formula	space group	case	method	remark	density of states within about 0.2 eV of the Fermi level [states/eV per atom]
ZrTiSe4	I-4m2	+4.5% biaxial strain in the (001) plane, other dimensions held	LDA	doubtful	0.195